Computed values

Li<sub>2</sub>BC<sub>2</sub> in #139 was studied in r2SCAN+SOC, where its E<sub>f</sub> equals 0.7 eV/atom. Within PBE, C<sub>7</sub>Si<sub>5</sub> in #5 (remark: doubtful: it includes the strain energy of another functional's geometry) is found to have an E<sub>f</sub> of 0.3 eV/atom.